First-principles data

Compound & Space group & Case & Method & Remark & Electron affinity (EA) [eV] \\
\hline
WMo2SSe5 & Cm & sheet, 2 layers & DFT (LDA) & doubtful & 4.4 \\
Ga5NPAs3 & Cm & (010) surface, 3.8 Å film & HSEsol & - & 3.3 \\
CsNaPtAs2 & Cmcm & (100) surface, 13.6 Å film & rMS-RPBEl & - & 1.8 \\
K2CdGeO4 & I-4 & (100) surface, 8.8 Å film & hybrid DFT (HSE06) & - & 2.9 \\
Mg2VI6 & C2/m & sheet, 1 layer & r²SCAN+D3(BJ) & - & 3.1 \\
orthorhombic BaZnO₂(100) surface & Pnma & 11.9 Å thick layer & PBEsol+D3(BJ) & - & 0.8 \\
orthorhombic Mg₂Cd₃Se₂Te₃(100) surface & Imm2 & 6.7 Å thick layer & DFT (LDA) & doubtful: the cells may differ in a second way, such as a distortion that only some of them made, so their differences needn't come from the stated change & 4.0 \\
monoclinic AlBN₂(010) surface & Pc & 5.6 Å thick layer & DFT (r2SCAN) & - & 2.1 \\